Computed values

Ti at the Σ9 symmetric tilt GB in fcc Ir with boundary plane (114) and tilt axis [1-10], substituted for Ir, areal solute concentration 3.19 atoms/nm² / LAK + Landauer transport (remark: the same calculation in r2SCAN missed its lab check on pure metals' clean boundaries; a lower structure may exist; may not be converged) / ΔRA relative to the clean boundary: 0.199 fΩ m² / AR: 0.769 fΩ m² / ⟨R⟩, average electron reflection probability: 60.8 % / Landauer conductance per unit area: 0.7909 ×10¹⁵ S/m²
zinc at the symmetric [-111] tilt boundary Σ7 (321) of fcc copper, substituted for Cu, areal solute concentration 1.05 atoms/nm² / LAK + Landauer transport (remark: the same calculation in r2SCAN missed its lab check on pure metals' clean boundaries; may not be converged) / ΔRA relative to the clean boundary: -0.011 fΩ m² / AR: 0.151 fΩ m² / ⟨R⟩, average electron reflection probability: 14.7 % / Landauer conductance per unit area: 0.9741 ×10¹⁵ S/m²
H segregated to the Σ3 (112)[1-10] coherent twin STGB in body-centred cubic W, interstitially segregated, 8.13 solute atoms per square nanometre / PBEsol + Landauer transport (remark: the same calculation in r2SCAN missed its lab check on pure metals' clean boundaries; may not be converged) / ΔRA relative to the clean boundary: 0.053 fΩ m² / AR: 1.02 fΩ m² / ⟨R⟩, average electron reflection probability: 48.3 % / Landauer conductance per unit area: 0.4755 ×10¹⁵ S/m²
S segregated to the (21-31) twin boundary in hexagonal close-packed Ru, interstitially segregated, 1.07 solute atoms per square nanometre / r2SCAN + Landauer transport (remark: this method missed its lab check on pure metals' clean boundaries; may not be converged) / ΔRA relative to the clean boundary: -0.010 fΩ m² / AR: 0.758 fΩ m² / ⟨R⟩, average electron reflection probability: 53.5 % / Landauer conductance per unit area: 0.7059 ×10¹⁵ S/m²
Mn at the Al site of the Σ11 (113) symmetric tilt grain boundary about [1-10] in L1₂ Al3Sc, GB solute coverage = 0.9 atoms nm⁻² / LDA + Landauer transport (remark: the same calculation in r2SCAN missed its lab check on pure metals' clean boundaries; what a magnetic solute adds depends strongly on the functional; may not be converged) / ΔRA relative to the clean boundary: -0.050 fΩ m² / AR: 1.66 fΩ m² / ⟨R⟩, average electron reflection probability: 48.8 % / Landauer conductance per unit area: 0.2933 ×10¹⁵ S/m²